Calculations on magnesium on the silicon site paired with vanadium on the silicon site in 4H-carborundum (ground-state configuration in each charge state) with HSE06 (remark: its two charges lie on unlike sites or axes; not checked against measurements) yield a (0/-) thermodynamic transition level above the valence band edge of 0.79 eV, a pressure derivative of the (0/-1) level position above the valence-band maximum of 1 meV/GPa and a ∂(E_CBM − ε(0/-1))/∂P of 1 meV/GPa.

With r2SCAN with HSE06 band edges, we obtain for Sn on S's site in zinc-blende ZnS [F-43m] (remark: the host's gap may be too narrow) a (2+/+) thermodynamic transition level above the valence band edge of 0.66 eV, a (2+/+) thermodynamic transition level below the conduction band edge of 2.72 eV, a (+/0) thermodynamic transition level above the valence band edge of 1.62 eV, a (+/0) thermodynamic transition level below the conduction band edge of 1.75 eV, a (0/-) thermodynamic transition level above the valence band edge of 2.30 eV and a (0/-) thermodynamic transition level below the conduction band edge of 1.08 eV.

Calculations on iridium on the aluminum site (Ir_Al) in ordered Ga0.75Al0.25P [P-43m] (ordered phase of the alloy) with r2SCAN with HSE06 band edges (remark: spin-orbit coupling matters here, and is left out; less sure for a partly filled d or f shell; a lower state may be missing) yield a (2+/+) thermodynamic transition level above the valence band edge of 0.31 eV, a (2+/+) thermodynamic transition level below the conduction band edge of 1.97 eV, a (+/-) thermodynamic transition level above the valence band edge of 1.10 eV and a (+/-) thermodynamic transition level below the conduction band edge of 1.19 eV.

Calculations on an excess Bi atom in non-crystalline La2O3 (averaged over the lowest-energy site in each cell) with HSE06 on r2SCAN geometries (remark: not checked against measurements; a learned potential made the glass; this method may prefer other sites) yield a (3+/+) thermodynamic transition level above the valence band edge of 2.32 eV and a (+/-) thermodynamic transition level above the valence band edge of 2.89 eV.

Calculations on palladium on the aluminum site (Pd_Al) in ordered Ga0.5Al0.5Sb [P-4m2] (ordered phase of the alloy) with DD-RSH-CAM (remark: spin-orbit coupling matters here, and is left out; may be too deep; less sure for a partly filled d or f shell) yield a (0/-) thermodynamic transition level above the valence band edge of 0.51 eV, a (0/-) thermodynamic transition level below the conduction band edge of 0.65 eV, a (-/2-) thermodynamic transition level above the valence band edge of 0.86 eV and a (-/2-) thermodynamic transition level below the conduction band edge of 0.30 eV.

Calculations on substitutional F on the S site in a freestanding puckered GeS monolayer with r2SCAN+rVV10 + spin-orbit coupling (remark: such values missed their lab check) yield a (+/0) thermodynamic transition level above the valence band edge of 0.77 eV, a (+/0) thermodynamic transition level below the conduction band edge of 1.19 eV and a Fermi-level position of the +1/0 charge-state transition, with the vacuum level as zero of -4.57 eV.

With r2SCAN, we obtain for fluorine on the oxygen site paired with strontium on the hafnium site (F_O–Sr_Hf) in polar orthorhombic hafnium(IV) oxide [Pca21] (ground-state configuration in each charge state) (remark: not checked against measurements) a (-/3-) thermodynamic transition level above the valence band edge of 4.93 eV, a pressure derivative of the (-1/-3) level position above the valence-band maximum of 10 meV/GPa and a ∂(E_CBM − ε(-1/-3))/∂P of 2 meV/GPa.

Calculations on Sc_S defect in a free-standing 2H-WS2 monolayer with rev-vdW-DF2 (remark: such values missed their lab check) yield a (+/0) thermodynamic transition level above the valence band edge of 0.20 eV, a (+/0) thermodynamic transition level below the conduction band edge of 1.67 eV, a Fermi-level position of the +1/0 charge-state transition, with the vacuum level as zero of -5.73 eV, a (0/-) thermodynamic transition level above the valence band edge of 1.42 eV, a (0/-) thermodynamic transition level below the conduction band edge of 0.44 eV and a Fermi-level position of the 0/-1 charge-state transition, with the vacuum level as zero of -4.51 eV.

With HSE06, we obtain for hafnium on the gallium site (Hf_Ga) in GaP (gallium monophosphide) (μ_tot(q = +1) = 0 μB, μ_tot(q = 0) = 1 μB) a (+/0) thermodynamic transition level above the valence band edge of 1.55 eV and a (+/0) thermodynamic transition level below the conduction band edge of 0.71 eV.

Calculations on rhodium on the tungsten site (Rh_W) in WO3 (tungstia) [P21/c] with DD-RSH-CAM (remark: less sure for a partly filled d or f shell; a charge may not be stable) yield a (0/-) thermodynamic transition level above the valence band edge of 1.94 eV, a (0/-) thermodynamic transition level below the conduction band edge of 1.92 eV, a (-/2-) thermodynamic transition level above the valence band edge of 1.95 eV and a (-/2-) thermodynamic transition level below the conduction band edge of 1.91 eV.

Calculations on boron on the silicon site (B_Si) in HfSiO4 (hafnium(IV) silicate) [I41/amd] (μ_tot(q = 0) = 1 μB, μ_tot(q = -1) = 0 μB) with DD-r2SCAN yield a (0/-) thermodynamic transition level above the valence band edge of 2.02 eV and a (0/-) thermodynamic transition level below the conduction band edge of 6.57 eV.

With r2SCAN, we obtain for an interstitial Mg impurity in hydrogenated silicon carbonitride dielectric (amorphous SiCN:H, [H] = 21 at.%) (averaged over the lowest-energy site in each cell) (remark: not checked against measurements; the glass is a bond-switching model; the guest binds to a flaw of the glass in some cells; a charge between them is left out, as it didn't stay on the guest) a (2+/0) thermodynamic transition level above the valence band edge of 1.07 eV.

Calculations on aluminum on the silicon site paired with carbon on the silicon site (Al_Si–C_Si) in beta-trisilicon tetranitride (spin magnetic moments of 1 and 0 μB in charge states 0 and -1, respectively, metastable in charge state 0) with HISS (remark: this method missed its lab check) yield a (0/-) thermodynamic transition level above the valence band edge of 1.33 eV and a (0/-) thermodynamic transition level below the conduction band edge of 5.30 eV.

Calculations on a carbon self-interstitial (C_i) in cubic diamond (carbon) (μ_tot(q = +1) = 1 μB, μ_tot(q = 0) = 0 μB) with DD-r2SCAN (remark: the spin is unsure; may be a broken-symmetry spin state) yield a (+/0) thermodynamic transition level above the valence band edge of 1.05 eV and a (+/0) thermodynamic transition level below the conduction band edge of 4.54 eV.

Calculations on fluorine on the oxygen site paired with tantalum on the hafnium site (F_O–Ta_Hf) in ordered Hf0.5Zr0.5O2 [Pc] (ordered alloy, lowest-energy configuration for each charge state) with HSE06 (remark: the pair may not be bound; its two charges lie on unlike sites or axes; not checked against measurements) yield a (2+/+) thermodynamic transition level above the valence band edge of 4.44 eV, a pressure derivative of the (+2/+1) level position above the valence-band maximum of 1 meV/GPa and a ∂(E_CBM − ε(+2/+1))/∂P of 10 meV/GPa.

Calculations on Tc on In's site in zinc-blende InP [F-43m] (net spin 2 μB at charge +2 and 1 μB at charge +1) with HSE06 yield a (2+/+) thermodynamic transition level above the valence band edge of 0.03 eV and a (2+/+) thermodynamic transition level below the conduction band edge of 1.32 eV.